Calculated properties

1. amorphous indium gallium zinc oxide with an atomic ratio of In:Ga:Zn = 3:1:2, In atom (neighbours O at 2.08, 2.09, 2.12, 2.14, 2.26 and 2.27 Å; nearest metal In at 3.13 Å; 2.58 Å from the defect) at interstitial H (charge +1; as a hydroxyl; nearest metals In at 2.4 Å, In at 2.6 Å, In at 2.8 Å, In at 2.9 Å and In at 3.4 Å): r²SCAN (remark: such values missed their lab check, which had only other elements; a learned potential made the glass) quadrupole coupling constant C_Q of ¹¹⁵In 141 MHz, asymmetry ηQ of the quadrupole coupling tensor 0.48
2. P21/c monoclinic phase of Hf0.5Zr0.5O2 with La dopants at 12.5% of cation sites and charge-neutralizing O vacancies at 3.12% of sites, stress-free, one quasi-random Hf14Zr14La4O62 cell: r2SCAN+rVV10 (remark: not checked against measurements) calculated E_gap (counting any defect levels) 4.07 eV
3. amorphous Si2N2O with 1.7 NH2, 3.4 OH and 3.4 NH per nm², etch step (*NH)(*O)SiF2 + HF(g) + H2O(g) → (*O)SiF3···*NH2 + H2O(g) (HF adding across the Si-N back bond, with H2O as the proton's relay; once the site has reacted with 1 HF), at the Si that starts bonded to F at 1.58, F at 1.60, O at 1.62 and N at 1.68 Å, 1.18 nm² cell: HSE06-D3(BJ)//r2SCAN+rVV10 (remark: not checked against measurements; one patch of a glass that a learned potential made; one site of one small amorphous model; the surface is metastable, as it has a lower form) total binding energy of the two coadsorbed reactants relative to the free molecules and surface (negative if bound) -1.23 eV
4. Ru–CH2CHCH2 bond cleavage in adsorbed Ru(CH2CHCH2), giving Ru* + CH2CHCH2*, on Ru(0001): rev-vdW-DF2 (remark: this method missed its lab check) transition-state energy relative to the adsorbed reactant 0.41 eV
5. the reaction SiN* → N* + Si* on Mo(321): optB88-vdW//rev-vdW-DF2 (remark: the same calculation in rev-vdW-DF2 missed its lab check; the barrier may be too low, as DFT didn't follow the whole path) transition-state energy relative to the adsorbed reactant 0.40 eV
6. H-terminated Si(100)-(2×1) (one H per dimer atom), band of the bend of SiH bonded to three Si (4 modes per cell) at the reacting site after the step Si-H* + Si(nPr)Cl3 → Si-Si(nPr)Cl2* + HCl, 1.2 nm² cell: GGA-PBEsol (remark: not checked against measurements; the product may have lower forms; rough, from few k-points) total in-plane IR intensity per cell (both components added) 1100 km/mol
7. gas-phase dissociation CuCl(CNMe) → CuCl + CNMe, CNMe: methyl isocyanide: CCSD(T)//ωB97X-D3(BJ) (remark: not checked against measurements) bond cleavage energy at 0 K 2.44 eV
8. CH4 adsorbed on freestanding graphene, coverage 0.77 per nm², intact: RPBE-D3//r2SCAN+rVV10 binding energy to the surface (negative if bound) -0.14 eV
9. gaseous HtBu-amd, name: N,N'-di-tert-butylacetamidine: binary-encounter-Bethe (BEB) theory on Hartree-Fock orbitals with an ωB97M-V threshold (remark: not checked against measurements) total electron-impact ionization cross section Q_ion(8 eV) 0.0254 Å², total electron-impact ionization cross section Q_ion(10 eV) 0.423 Å², total electron-impact ionization cross section Q_ion(12 eV) 1.01 Å², total electron-impact ionization cross section Q_ion(15 eV) 3.12 Å², total electron-impact ionization cross section Q_ion(20 eV) 9.44 Å², total electron-impact ionization cross section Q_ion(30 eV) 19.2 Å²
10. (0001)-oriented SiC (4H polytype) with one OH bonded to each uppermost silicon atom, band of the Si-O stretch of OH bonded to Si (mixed with the motion of the slab's own bonds; 2 modes per cell) at the reacting site before the step O-H* + SiMe3(NMe2) → O-SiMe3* + HNMe2, 1.0 nm² cell: GGA-PBEsol (remark: an idealized termination) average interatomic distance in the bonds that stretch 1.665 Å
11. the reaction Ta(NH2)Br2* → Ta(HBr)(NH)Br* on N-terminated ε-TaN(10-11): harmonic transition-state theory on optB88-vdW//rev-vdW-DF2 (remark: the same calculation in rev-vdW-DF2 missed its lab check on barriers; only an estimate, as no saddle converged) log10 k_fwd (s⁻¹) at 200 °C -1.7, log10 k_fwd (s⁻¹) at 300 °C 0.9, log10 k_fwd (s⁻¹) at 400 °C 2.7, log10(k_−1/s⁻¹), reverse step, T = 300 °C 12.9
12. missing O atom near the interface of SiO2 with 4H-SiC(11-20), 0.0 Å into the amorphous SiO2 from interface 1, total charge 0, reaction: Si-Si + H2 → Si-H + H-Si: RPBE + transition-state theory with a kT/h prefactor (remark: one path at one site in one model; may include a change elsewhere in the stack; not checked against measurements) log10 of the ZPE-corrected reverse rate constant in s⁻¹ at 125 °C -6.6, log10 of the ZPE-corrected reverse rate constant in s⁻¹ at 400 °C 1.6
13. a-Si3N4 with 4.3 NH2/nm² and 4.3 NH/nm², reaction N-H* + WF6 → N-WF5* + HF, 1.16 nm² cell, gas at 10 Pa: transition-state theory on HSE06-D3(BJ)//r2SCAN+rVV10 (remark: r2SCAN+rVV10 missed its lab check on sticking probabilities; its edge-sharing tetrahedra may be unusually reactive; one patch of a glass that a learned potential made; the adsorbed molecule has a nearly broken bond; the saddle may be that of another motion; the slab has a lower form) log10 of the net rate per site in s⁻¹ at 150 °C, for this reaction in the absence of competing ones 4.2, log10 of the net rate per site in s⁻¹ at 250 °C, for this reaction in the absence of competing ones 4.1, log10 of the net rate per site in s⁻¹ at 350 °C, for this reaction in the absence of competing ones 4.1, log10 of the net rate per site in s⁻¹ at 450 °C, for this reaction in the absence of competing ones 4.0
14. conversion of singlet octahedral [Cd(OH)(H2O)5]⁺ to singlet trigonal bipyramidal [Cd(OH)(H2O)4]⁺ in aqueous solution, balanced by liquid water: PBE0-D3(BJ)/SMD//B3LYP-D4 with no outer waters (remark: not checked against measurements) standard Gibbs free energy change at 25 °C -2.7 kJ mol⁻¹
15. reaction 5 NiAl(s) + Ni(PF3)4(g) → 4 AlF3(s) + 3 Ni2P(s) + AlP(s): rev-vdW-DF2 (remark: this method missed its lab check, putting depositions too far uphill) electronic contribution to the reaction energy -18.67 eV, reaction free energy ΔG(T = 200 °C, pi = 1 bar for each gas) -17.00 eV, reaction free energy ΔG(T = 300 °C, pi = 1 bar for each gas) -16.65 eV, reaction free energy ΔG(T = 400 °C, pi = 1 bar for each gas) -16.31 eV
16. wurtzite GaN with B on 16.7% of the cation sites, stress-free, one quasi-random Ga40B8N48 cell: GGA-PBEsol (remark: not checked against measurements) cell length a 3.074 Å, lattice parameter c 5.044 Å
17. Cu-Al compound CuAl2 in I4/mcm, No. 140, vacancy-mediated migration of In, on Al's site, paired with a vacancy of Al: RPBE on r2SCAN geometries (remark: the same calculation in r2SCAN missed its lab check) diffusion activation energy at constant vacancy concentration 0.45 eV
18. free-standing (011) slab of polar orthorhombic (Pca21) ZrO2 with 8 cation layers, polar axis c, with 2 H2O taken up on each face and 1 × (H⁺ taken off on the positive face and H⁺ added on the negative face) per 38 Å² cell: one-shot HSE06 on r2SCAN+rVV10 orbitals and geometries (remark: not checked against measurements; sensitive to the arrangement of H; the k-mesh can miss a band edge) electron affinity from the bulk CBM at the positive polar surface 2.45 eV, bulk-referenced electron affinity (negative polarization face) 1.31 eV
19. ordered In0.75Al0.25As in P-43m, No. 215, Ta_In defect, an ordered alloy: HSE nearest-neighbour distance dNN of Ta (neighbour: As), charge +1 2.53 Å, Ta displacement from the ideal lattice site, charge state +1 0.01 Å
20. amorphous SiBCN with 8% H (modelled as Si28B24N54C8H10), reaction Si-N + HF → Si-F + H-N of one molecule with one Si-N bond, at one 1.8 Å bond picked for a low transition state, with the attacked Si bonded to 3 N and 1 C, and the leaving N to 3 Si at angles of 100° and 107° to the bond: r2SCAN on r2SCAN+rVV10 geometries (remark: barely checked against measurements; the glass is a bond-switching model; this glass's gap and easiest reactions may be those of defects; probably about 0.2 eV too low, to judge by coupled cluster on molecules; the attacked bond doesn't fully break) ETS (vs. free gas + empty glass) -0.19 eV, barrier height from the molecule's lowest-energy configuration adjacent to the bond 0.57 eV
21. amorphous In-Ga-Zn oxide (In:Ga:Zn = 1:3:6), O atom (bonded to 2 In and 1 Ga; 3.61 Å from the defect) at interstitial H (charge -1; as a hydroxyl; nearest metals Zn at 2.5 Å, Zn at 2.6 Å, In at 2.7 Å, Ga at 3.0 Å and Zn at 3.0 Å): r²SCAN (remark: such values missed their lab check; a learned potential made the glass; it may ionize in a larger cell; metals trap two of the electrons, and in HSE06 such forms are almost never as stable as charge +1; includes a lasting rearrangement of the glass) nuclear quadrupole coupling constant C_Q of ¹⁷O 5.55 MHz, asymmetry ηQ of the quadrupole coupling tensor 0.48
22. tungsten substituting for silicon at the (211) twin boundary in C11b WSi2, one antisite atom per 0.85 nm²: RPBE (remark: not checked against measurements) solute binding energy at the most stable site relative to a substitutional site in bulk WSi2, negative if bound -3.08 eV
23. gaseous CoCp(CO)(OH2): PBE0-D3(BJ) (remark: a ground state's spin is unsure) shortest Co-C distance, centre to ligand 1.779 Å, longest Co-C bond length, centre to ligand 2.252 Å, coordination bond length Co-O, central atom to ligand 2.246 Å, q(Co) of the central atom, IAO 0.86 e, central-atom Co charge from Bader charge analysis 0.79 e
24. gaseous SeCl, name: selenium monochloride: ωB97M-V without VV10//ωB97X-D3(BJ) (remark: not checked against measurements) orientationally averaged static electronic polarizability 6.27 Å^3
25. amorphous indium gallium zinc oxide with an atomic ratio of In:Ga:Zn = 4:1:1, O atom (bonded to 3 In and 1 Zn; to 2 In and 1 Zn without the defect; 3.71 Å from the defect) at an O vacancy holding one H (charge -1; as H on metal; the missing O was bonded to 2 In, 1 Ga and 1 Zn; nearest metals Zn at 1.8 Å, In at 1.8 Å, Zn at 2.5 Å, In at 2.7 Å and In at 3.5 Å): HSE06 on r2SCAN geometries (remark: such values missed their lab check; a learned potential made the glass; it may ionize in a larger cell; metals trap two of the electrons, and in HSE06 such forms are almost never as stable as charge +1) nuclear quadrupole coupling constant C_Q of ¹⁷O -3.28 MHz
26. N substituting for O in a stack of amorphous Al2O3 sandwiched between TiN(001) electrodes, with 5.2 nm⁻² of excess O, 9.0 Å from the electrode's outer plane at interface 1, in the amorphous Al2O3, at a site bonded to 3 Al, 8.6×10¹³ per cm²: LAK (remark: one site in one model; not checked against measurements) defect formation energy for electrons exchanged with the electrode Fermi level, with respect to N2 and O2 molecules 5.05 eV
27. amorphous-phase Ga2O3, Ga atom (bonded to 4 O at 1.85 to 1.90 Å) (the lower in coupling of 2 such), defect-free, quenched sample 2: LAK on r2SCAN geometries (remark: such values missed their lab check; a learned potential made the glass) ⁷¹Ga C_Q 15.5 MHz
28. CO2 on fluorinated m-HfO2(001) (7.6 bridging F/nm²), coverage 0.95 per nm², intact: r2SCAN+rVV10 (remark: one of several forms of this termination; the surface is metastable, as it has a lower form) minimum O-Hf distance between adsorbate O and surface Hf 2.43 Å, largest-magnitude change in C-O bond length on adsorption (signed) 0.013 Å
29. reaction TaCl2* + H* → TaCl* + HCl* on Al-terminated Al3Ta(110): r2SCAN+rVV10//rev-vdW-DF2 (remark: the same calculation in rev-vdW-DF2 missed its lab check; only an estimate, as no saddle converged) activation barrier from reactants adsorbed at infinite separation 2.03 eV
30. amorphous In-Ga oxide (In:Ga = 3:1), In atom (bonded to 6 O; 2.93 Å from the defect) at interstitial H (charge +1; as a hydroxyl; nearest metals In at 2.4 Å, Ga at 2.6 Å, In at 2.7 Å, In at 2.9 Å and Ga at 3.2 Å): LAK on r2SCAN geometries (remark: such values missed their lab check, which had only other elements; a learned potential made the glass) quadrupole coupling constant C_Q of ¹¹⁵In 276 MHz
31. SiH3 adlayer on the Ru/Si-terminated RuSi(110) surface (CsCl structure), 0.97 nm² cell: rev-vdW-DF2 (remark: the surface itself rearranges; a forced packing, past saturation) work function at an adsorbate density of 9.3 nm⁻² 4.81 eV, mean atoms-in-molecules (Bader) net charge per adsorbate at 9.3 per square nanometre 0.06 e
32. HF-induced splitting of Si(CH3)3-NHSiH3 (SiCN model cluster) at its Si–N bond with H3O⁺ as co-reactant under aqueous conditions, 3 further explicit waters, etchant at 1 mol/L, its parts already together, direct path with no adduct: ωB97M-V/SMD//B3LYP-D4 (remark: this method missed its lab check) Gibbs free energy of association of the separated reactants into the reactant complex at 25 °C -8.4 kJ mol⁻¹, relative free energy of the TS (Si-F formation, Si-N cleavage and H transfer, separated reactants = 0, 25 °C) 18.9 kJ mol⁻¹, Gibbs energy ΔG of the post-reactive complex relative to the reactants at infinite separation (25 °C) -67.2 kJ mol⁻¹